DFT results

With r2SCAN meta-GGA, we obtain for rhombohedral MgRh<sub>5</sub> (space group R32, no. 155) ((0001) plane strained biaxially by -2.4%) a cell length a of 4.613 Å, a cell length c of 13.30 Å, a calculated density of 10.95 g/cc, an avg. NN distance r<sub>NN</sub> of 2.656 Å, a minimum first-shell coordination distance d<sub>min</sub> of Mg of 2.664 Å and a longest Mg–X distance (X = first-shell neighbor) of 2.699 Å.

With DFT (PBEsol), we obtain for MnFe2Ni (space group I4/mmm) (+2% biaxial strain in the (001) plane) (remark: doubtful) a cell length a of 3.524 Å, a cell length c of 7.012 Å, a calculated density of 8.595 g/cc, an avg. NN distance r<sub>NN</sub> of 2.485 Å, a minimum first-shell coordination distance d<sub>min</sub> of Fe of 2.485 Å and a longest Fe–X distance (X = first-shell neighbor) of 2.492 Å.

Calculations on monoclinic Hf<sub>2</sub>ZrTi<sub>3</sub>N<sub>6</sub> (space group C2/m, no. 12) (under 12 GPa pressure) with r2SCAN meta-GGA yield a cell length a of 5.337 Å, a cell length b of 9.245 Å, a cell length c of 5.292 Å, a calculated density of 9.129 g/cc, an avg. NN distance r<sub>NN</sub> of 2.141 Å and a minimum first-shell coordination distance d<sub>min</sub> of N of 2.115 Å.

With r2SCAN meta-GGA, we obtain for trigonal ScIn<sub>2</sub>N<sub>3</sub> (space group P-3m1, no. 164) ((0001) plane strained biaxially by -0.75%) a cell length a of 3.251 Å, a cell length c of 7.955 Å, a calculated density of 7.223 g/cc, an avg. NN distance r<sub>NN</sub> of 2.287 Å, a minimum first-shell coordination distance d<sub>min</sub> of N of 2.256 Å and a longest N–X distance (X = first-shell neighbor) of 2.321 Å.

With r2SCAN meta-GGA, we obtain for monoclinic CsZnAs (space group C2/m, no. 12) (under 2 GPa pressure) a cell length a of 14.08 Å, a cell length b of 4.145 Å, a cell length c of 6.444 Å, a calculated density of 4.978 g/cc, an avg. NN distance r<sub>NN</sub> of 2.799 Å and a minimum first-shell coordination distance d<sub>min</sub> of As of 2.401 Å.

Calculations on tetragonal Y<sub>3</sub>Au<sub>2</sub>Ag (space group P4/mmm, no. 123) with r2SCAN meta-GGA yield a cell length a of 3.601 Å, a cell length c of 10.78 Å, a calculated density of 9.132 g/cc and an avg. NN distance r<sub>NN</sub> of 3.099 Å.

Calculations on Bi2Se3 (space group P21/m) (-4.5% biaxial strain in the (100) plane) with r2SCAN meta-GGA yield a cell length a of 7.837 Å, a cell length b of 3.975 Å, a cell length c of 9.915 Å, a calculated density of 7.045 g/cc, an avg. NN distance r<sub>NN</sub> of 2.818 Å and a minimum first-shell coordination distance d<sub>min</sub> of Bi of 2.810 Å. Measurements on unstrained Bi2Se3 (hexagonal, R-3m) find a density of 7.5 g/cm³ (298 K).

With HSE06+D3, we obtain for orthorhombic BSe (space group Fmm2, no. 42) a cell length a of 3.219 Å, a cell length b of 14.79 Å, a cell length c of 5.570 Å, a calculated density of 4.498 g/cc and an avg. NN distance r<sub>NN</sub> of 1.893 Å.

Calculations on triclinic AgZnGaTe<sub>3</sub> (space group P1, no. 1) with HSE06 hybrid DFT yield a cell length a of 4.363 Å, a cell length b of 6.328 Å, a cell length c of 7.624 Å, a calculated density of 5.714 g/cc, an avg. NN distance r<sub>NN</sub> of 2.650 Å and an average distance between Ga and its 4 nearest neighbours of 2.654 Å.

With r2SCAN meta-GGA, we obtain for orthorhombic Hf<sub>2</sub>ZrGa<sub>3</sub> (space group Cmmm, no. 65) ((001) plane strained biaxially by +1.5%) a cell length a of 4.310 Å, a cell length b of 12.96 Å, a cell length c of 3.983 Å, a calculated density of 9.812 g/cc, an avg. NN distance r<sub>NN</sub> of 2.921 Å and a minimum first-shell coordination distance d<sub>min</sub> of Zr of 2.934 Å.

With r2SCAN meta-GGA, we obtain for Ba2SeH2 (space group P-3m1) (at 8 GPa) a cell length a of 4.306 Å, a cell length c of 7.169 Å, a calculated density of 5.131 g/cc, an avg. NN distance r<sub>NN</sub> of 2.675 Å, a minimum first-shell coordination distance d<sub>min</sub> of Ba of 2.561 Å and a longest Ba–X distance (X = first-shell neighbor) of 2.612 Å.

Calculations on HfSeH2 (space group Pmn21) (+2% uniaxial strain along [100]) with r2SCAN meta-GGA yield a cell length a of 3.555 Å, a cell length b of 4.996 Å, a cell length c of 5.463 Å, a calculated density of 8.879 g/cc, an avg. NN distance r<sub>NN</sub> of 2.137 Å and a minimum first-shell coordination distance d<sub>min</sub> of H of 1.994 Å.